Computed values

With DD-r2SCAN, we obtain for an Au-for-Hf substitution in m-HfO2 (spin-polarized, total moment 0 μB at charge state -3 and 1 μB at charge state -4) (remark: it has rearranged away from the named sites; one charge is never the lowest (negative U); the host also self-traps holes; such values missed their lab check) an emission FWHM at 0 K for hole capture in charge state -4 of 0.50 eV.

With DD-r2SCAN, we obtain for the complex formed by substitutional As and a single vacancy in diamond cubic Si in Fd-3m, cubic (spin-polarized, total moment 0 μB at charge state +1 and 1 μB at charge state 0) (remark: such values missed their lab check) a FWHM at 0 K of the luminescence from electron capture by a centre of charge +1 of 0.04 eV.